Compound; Symmetry; Functional; Result
LaCuGa6; P4/mmm; r2SCAN; "average partial charge on lanthanum by Bader partitioning 1.46 e; average partial charge on copper by Bader partitioning -0.37 e; average partial charge on gallium by Bader partitioning -0.18 e"
C32H26CoF6N4O6; P-1; r2SCAN+rVV10; "average partial charge on nitrogen by Bader partitioning -1.34 e; average partial charge on hydrogen by Bader partitioning 0.18 e; average partial charge on cobalt by Bader partitioning 1.42 e; average partial charge on carbon by Bader partitioning 0.34 e; average partial charge on oxygen by Bader partitioning -1.27 e; average partial charge on fluorine by Bader partitioning -0.68 e"
Rb2MgNp2S6; C2/m; r2SCAN+rVV10; "average partial charge on rubidium by Bader partitioning 0.82 e; average partial charge on magnesium by Bader partitioning 1.71 e; average partial charge on neptunium by Bader partitioning 2.06 e; average partial charge on sulfur by Bader partitioning -1.25 e"
Ra2AmReO6; Fm-3m; r2SCAN; "average partial charge on radium by Bader partitioning 1.61 e; average partial charge on americium by Bader partitioning 2.01 e; average partial charge on rhenium by Bader partitioning 2.53 e; average partial charge on oxygen by Bader partitioning -1.29 e"
KTlGe2O6; C2/c; r2SCAN; "average partial charge on potassium by Bader partitioning 0.86 e; average partial charge on thallium by Bader partitioning 1.72 e; average partial charge on germanium by Bader partitioning 2.48 e; average partial charge on oxygen by Bader partitioning -1.26 e"
NaRu(PO4)2; R-3; r2SCAN; "average partial charge on sodium by Bader partitioning 0.94 e; average partial charge on ruthenium by Bader partitioning 2.28 e; average partial charge on phosphorus by Bader partitioning 3.86 e; average partial charge on oxygen by Bader partitioning -1.37 e"
InAlS3; Cmc21; r2SCAN+rVV10; "average partial charge on indium by Bader partitioning 1.47 e; average partial charge on aluminum by Bader partitioning 2.34 e; average partial charge on sulfur by Bader partitioning -1.27 e"
Rb2Cu2PuSe4; C2/m; r2SCAN+rVV10; "average partial charge on rubidium by Bader partitioning 0.79 e; average partial charge on copper by Bader partitioning 0.38 e; average partial charge on plutonium by Bader partitioning 1.77 e; average partial charge on selenium by Bader partitioning -1.03 e"
NiScPa2S5; Cmc21; r2SCAN; "average partial charge on nickel by Bader partitioning 0.22 e; average partial charge on scandium by Bader partitioning 1.75 e; average partial charge on protactinium by Bader partitioning 2.02 e; average partial charge on sulfur by Bader partitioning -1.20 e"
Sr5In4Sn; P4/mmm; r2SCAN; "average partial charge on strontium by Bader partitioning 1.29 e; average partial charge on indium by Bader partitioning -1.25 e; average partial charge on tin by Bader partitioning -1.44 e"
Fe3Cm(BO3)4; R32; r2SCAN+U; "average partial charge on iron by Bader partitioning 2.02 e; ⟨q_Bader⟩(Cm) 2.23 e; average partial charge on boron by Bader partitioning 2.42 e; average partial charge on oxygen by Bader partitioning -1.50 e"
HfV2Mo; Immm; r2SCAN; "average partial charge on hafnium by Bader partitioning 0.87 e; average partial charge on vanadium by Bader partitioning 0.21 e; average partial charge on molybdenum by Bader partitioning -1.29 e"
YPt6Sn; P4/mmm; r2SCAN; "average partial charge on yttrium by Bader partitioning 1.81 e; average partial charge on platinum by Bader partitioning -0.51 e; average partial charge on tin by Bader partitioning 1.24 e"
RbKZn2Cl6; C2/c; r2SCAN+rVV10; "average partial charge on rubidium by Bader partitioning 0.88 e; average partial charge on potassium by Bader partitioning 0.88 e; average partial charge on zinc by Bader partitioning 1.18 e; average partial charge on chlorine by Bader partitioning -0.69 e"
La2Ni2O5; C2/c; r2SCAN+U; "average partial charge on lanthanum by Bader partitioning 2.11 e; average partial charge on nickel by Bader partitioning 1.11 e; average partial charge on oxygen by Bader partitioning -1.29 e"
RbIO2F2; Pca21; r2SCAN; "average partial charge on rubidium by Bader partitioning 0.92 e; average partial charge on iodine by Bader partitioning 2.82 e; average partial charge on oxygen by Bader partitioning -1.14 e; average partial charge on fluorine by Bader partitioning -0.73 e"
TaCoRh; P63/mmc; r2SCAN; "average partial charge on tantalum by Bader partitioning 1.39 e; average partial charge on cobalt by Bader partitioning -0.54 e; average partial charge on rhodium by Bader partitioning -0.85 e"
In2ZrBr6; P4/mnc; r2SCAN+rVV10; "average partial charge on indium by Bader partitioning 0.79 e; average partial charge on zirconium by Bader partitioning 2.26 e; average partial charge on bromine by Bader partitioning -0.64 e"
HfTiMoNi; F-43m; r2SCAN; "average partial charge on hafnium by Bader partitioning 1.19 e; average partial charge on titanium by Bader partitioning 1.25 e; average partial charge on molybdenum by Bader partitioning -1.23 e; average partial charge on nickel by Bader partitioning -1.20 e"
SrMg2As2; P-3m1; r2SCAN+rVV10; "average partial charge on strontium by Bader partitioning 1.44 e; average partial charge on magnesium by Bader partitioning 1.59 e; average partial charge on arsenic by Bader partitioning -2.31 e"
CaNiTa2N4; Cmcm; r2SCAN; "average partial charge on calcium by Bader partitioning 1.48 e; average partial charge on nickel by Bader partitioning 0.42 e; average partial charge on tantalum by Bader partitioning 2.39 e; average partial charge on nitrogen by Bader partitioning -1.67 e"
ordered ZnGa1.5Al0.5; P21/m; r2SCAN; "average partial charge on zinc by Bader partitioning -0.08 e; average partial charge on gallium by Bader partitioning -0.27 e; average partial charge on aluminum by Bader partitioning 0.98 e"
Sr3YAl8; R3m; r2SCAN; "average partial charge on strontium by Bader partitioning 1.19 e; average partial charge on yttrium by Bader partitioning 1.44 e; average partial charge on aluminum by Bader partitioning -0.63 e"
Na2U2ZrS6; C2/m; r2SCAN; "average partial charge on sodium by Bader partitioning 0.87 e; average partial charge on uranium by Bader partitioning 1.96 e; average partial charge on zirconium by Bader partitioning 2.09 e; average partial charge on sulfur by Bader partitioning -1.29 e"